First-principles data

When MgAgCl3 [P21/m] is calculated with r²SCAN, the shortest distance from Ag to another atom is 2.510 Å.
When α-AgSbS2 [C2/c] (started as Cc) is calculated with r²SCAN, the shortest distance from Ag to another atom is 2.389 Å.
We ran r²SCAN on the strontium scandium silver telluride SrScAgTe3 [No. 12] and found that its shortest distance from Ag to another atom is 2.815 Å.